WC run on PtIn2 (Fm-3m), +0.75% uniaxial strain along [110] finished: theoretical energy gap = 0.00 eV
DFT (LDA) run on GaAl2As3 (Cmc21, No. 36) finished: average electron effective mass = 0.19 m₀
DFT-HSE06 run on Ni2AgGe (P4/mmm, No. 123) (remark: doubtful: it relaxed to a cell whose proportions differ from the given one's by over 8%) finished: heat of formation = 0.05 eV/atom
GW (G0W0@PBEsol) run on YCuSSe (Cmm2, No. 35) finished: theoretical direct gap E_g,dir = 1.616 eV
DFT (LDA) run on Ni3Sn (P63/mmc, No. 194) finished: DOS within ~0.2 eV of E_F = 0.574 states/eV per atom, total energy with respect to the Pm-3m structure = -9.83 meV per atom
DFT-HSE06 run on scheelite-type LuVO4, +3% shear strain between [100] and [001] finished: theoretical direct gap E_g,dir = 4.173 eV [measured: unstrained LuVO4 (I41/amd): band gap = 3.8 eV (single crystal)]
PET-OMat-S (machine-learned potential) run on Y4FeRuNi2 (I4/mmm, No. 139), -2.25% biaxial strain in the (110) plane, other dimensions held finished: ΔE vs. the undeformed cell = 12.49 meV per atom, half-trace of the in-plane stress tensor (compression negative) = -4.975 GPa
r²SCAN+rVV10 run on IrNiGeSi (Pmc21, No. 26) finished: DOS within ~0.2 eV of E_F = 0.316 states/eV per atom
r²SCAN+D3(BJ) run on KGaGeSe2S2 (C2, No. 5) finished: average electronic part of the relative permittivity = 4.984, directionally averaged long-wavelength refractive index = 2.233
r²SCAN+rVV10 run on MoRh2Al (P4/mmm, No. 123) (remark: doubtful: it includes the strain energy of another functional's geometry) finished: heat of formation = -0.65 eV/atom
vdW-DF-C09 run on Ba2PdLi (R3m, No. 160) finished: heat of formation = -0.28 eV/atom
rVV10 run on PbTa2O6 (C2/m, No. 12) (remark: doubtful: it includes the strain energy of another functional's geometry) finished: heat of formation = -2.70 eV/atom